Calculated properties

- clean (110)-oriented GaAs surface, reaction GaCl3(g) → GaCl2* + Cl* (dissociative adsorption; GaCl2 goes to the Ga atom and Cl to the As atom) at two top atoms that face each other across a trough (bare Ga and bare As), A = 1.35 nm² per surface cell: rev-vdW-DF2//r²SCAN+rVV10 (remark: r2SCAN+rVV10 missed its lab check on barriers; a higher saddle may lie on the way) activation barrier (from the adsorbed state) 2.01 eV, transition-state energy (relative to the separated reactants) 0.01 eV, reverse barrier 0.65 eV
- V atom occupying an Pd site in amorphous Pd<sub>80</sub>Si<sub>20</sub>, avg. over sites: RPBE on r²SCAN geometries (remark: not checked against measurements; a learned potential made the glass) substitution energy (against bulk V and bulk Pd) 0.40 eV
- clean (110) surface of tantalum, Ru atom (in ORu; bonded to O, and to 2 Ta of the surface) of reacted RuO4 (split into ORu (on Ta) and 3 × O (on Ta)), surface coverage 0.81 nm⁻²: RPBE ΔSCF on r²SCAN+rVV10 geometries (remark: its lab check passed, but had no case like this; its calibration, in a metal, may not carry over; other products may be lower; less sure for a transition metal in a compound) core-level Ru 3d5/2 binding energy (from the Fermi level, calibrated to one measured line) 279.02 eV
- low-density amorphous InGaZnO<sub>4</sub> (5.24 g/cm³), O atom (neighbours Ga at 1.85 Å (which has 4 O), Ga at 1.99 Å (5 O), In at 2.23 Å (6 O), In at 2.47 Å (5 O); 3.33 Å from the defect) at an O vacancy (charge +2; the missing O was bonded to 2 Ga and 1 Zn; nearest metals Zn at 2.3 Å, Ga at 2.5 Å, Ga at 2.7 Å, In at 3.3 Å and Ga at 3.8 Å), broadening of 1 eV, energy axis shifted so the ZnO peak matches experiment: r²SCAN with half a core hole (remark: such values missed their lab check; a learned potential made the glass; includes a lasting rearrangement of the glass) onset of the O K-edge absorption (where the cross-section reaches 0.25 Mb) 532.03 eV, centroid of the O K-edge absorption (over 528 to 548 eV) 539.11 eV, peak energy of the O K-edge absorption (1st of 3 peaks) 534.6 eV, peak energy of the O K-edge absorption (2nd of 3 peaks) 537.6 eV, peak energy of the O K-edge absorption (3rd of 3 peaks) 541.2 eV
- amorphous gallium zinc oxide with an atomic Ga:Zn ratio of 1:2, O atom (bonded to 4 Zn; 3.73 Å from the defect) at interstitial H (charge +1; as a hydroxyl; nearest metals Zn at 2.3 Å, Zn at 2.5 Å, Ga at 2.6 Å, Zn at 2.8 Å and Zn at 2.9 Å): r2SCAN meta-GGA (remark: such values missed their lab check; a learned potential made the glass) quadrupole coupling C_Q of ¹⁷O -1.20 MHz, field-gradient asymmetry η 0.74
- amorphous oxide with a metal composition of In:Ga:Zn = 4:2:3, In atom (bonded to 6 O; 3.94 Å from the defect) at an O vacancy with one H 3.5 Å away (charge -1; as H on metal; the missing O was bonded to 3 In and 1 Zn; the metals nearest to the vacant site are In at 1.9 Å, In at 2.2 Å, In at 2.2 Å, In at 2.4 Å and Zn at 2.9 Å): r2SCAN meta-GGA (remark: such values missed their lab check, which had only other elements; a learned potential made the glass; it may ionize in a larger cell; metals trap two of the electrons, and in HSE06 such forms are almost never as stable as charge +1) quadrupole coupling C_Q of ¹¹⁵In -216 MHz, field-gradient asymmetry η 0.46
- diamond cubic Si, substitutional bismuth dopant complexed with a substitutional platinum dopant, spin magnetic moments of 0 and 1 μB in charge states +1 and 0, respectively: HISS (remark: the spin is unsure; such values missed their lab check) vertical emission energy if radiative (electron capture at charge +1) 0.57 eV, vertical photoionization energy (electron release from charge 0) 1.05 eV, vertical emission energy if radiative (hole capture at charge 0) 0.37 eV, vertical photoionization energy (hole release from charge +1) 0.85 eV
- YAG (Y3Al5O12) in Ia-3d, Cr on Al's site, on the 16a site with 6 O neighbours at a mean 1.92 Å: r²SCAN with HSE06 band edges (remark: such peaks were too low in GaN; this method missed its lab check on levels) emission peak if radiative (electron capture at charge +1) 3.24 eV